Simulation summary

compound & system & functional & remark & highest occupied level of the slab (before the step, relative to vacuum) [eV] & lowest unoccupied level of the slab (before the step, relative to vacuum) [eV] & change in the cell's outward dipole (at the transition state, from the surface before the step) [e Å] \\
\hline
α-cristobalite SiO$_{2}$(101) with a single-silanol surface concentration of 4.9 × 10¹⁴ cm⁻² & reaction Al-O-H* + ZrCl4 → Al-O-ZrCl3* + HCl (next cycle's ligand exchange; following O-H* + AlMe3 → O-AlMe2* + CH4 and then O-AlMe2* + H2O → O-AlMe(OH)* + CH4 and then O-AlMe(OH)* + H2O → O-Al(OH)2* + CH4; the grafted Al is bonded to one O and one OH of the surface), simulation cell of area 1.63 nm² & r2SCAN+rVV10 & the starting surface has a lower form & -7.56 & -1.39 & -0.49 \\